1. niobium(IV) sulfide, 2D sheet: PBE density of states within about 0.2 eV of the Fermi energy 0.627 states/eV per atom
2. TiMoS3Se (#156), uniaxially strained by -1.5% along [11-20], zero transverse strain: PBE density of states within about 0.2 eV of the Fermi energy 0.211 states/eV per atom
3. Pb2BiNbO6 (P4/mmm): PBEsol density of states within about 0.2 eV of the Fermi energy 0.193 states/eV per atom
4. Sc3YN (Pm-3m): PBE density of states within about 0.2 eV of the Fermi energy 1.722 states/eV per atom, intraband plasma frequency ωp (isotropic average) 4.001 eV, direction-averaged ρλ 8.042 10⁻¹⁶ Ω m²
5. ZrHfSi2 (Pmc21): PW91 density of states within about 0.2 eV of the Fermi energy 0.243 states/eV per atom
6. MgSnAs2 (R3m): revPBE (remark: doubtful) density of states within about 0.2 eV of the Fermi energy 0.054 states/eV per atom
7. PbTiCSn (#25): PBE+D3(BJ) (remark: doubtful: the average over energy may be far from the value at the Fermi level itself, and can even change the other way) density of states within about 0.2 eV of the Fermi energy 0.611 states/eV per atom
8. Y2BiO2 (#139), under biaxial strain of +0.75% in the (001) plane: PBEsol (remark: doubtful) density of states within about 0.2 eV of the Fermi energy 0.120 states/eV per atom